We ran r²SCAN on an ultrathin sheet of SiP (-2% equibiaxial in-plane strain) (remark: doubtful) and found that its average electron effective mass is 0.84 m0. When GeSi5N8 (Pm) (-3% uniaxial strain along [010]) is calculated with GFN1-xTB (tight binding), the average electron effective mass is 0.87 m0. When Cd4SSeTe2 (Pm) is calculated with r²SCAN, the average electron effective mass is 0.11 m0. When GeSi₃O₈ (#5) is calculated with GGA-PBE, the average electron effective mass is 0.66 m0.